Computed values

MACE-MPA-0 (machine-learned potential) predicts that the point defect Pd_Pt in MgTiIrPt [I-4m2] (1 out of 8) has a substitution energy of 0.56 eV.